First-principles data

Formula, Case, Theory, Remark, Result
reaction 4 Mo(s) + N2H4(g) → 2 Mo2N(s) + 2 H2(g), -, r2SCAN+rVV10//rev-vdW-DF2, not checked against measurements, electronic reaction energy -2.29 eV; reaction free energy with each gas at 1 bar (200 °C) -3.23 eV; reaction free energy with each gas at 1 bar (300 °C) -3.32 eV; reaction free energy with each gas at 1 bar (400 °C) -3.42 eV
reaction Cu(dmap)2* → Cu(CH3N(CH3)CH2C(CH3)O)(dmap)* + H* on Al-terminated θ-CuAl2(001), dmap: 1-dimethylamino-2-propoxide, harmonic transition-state theory on optB88-vdW//rev-vdW-DF2, "the same calculation in rev-vdW-DF2 missed its lab check on barriers; a bond is so stretched that an adsorbate may be little more than its pieces; the barrier may be too low, as DFT didn't follow the whole path", "log10 of the backward rate constant in s⁻¹ (300 °C, per site at unit coverages) 3.3"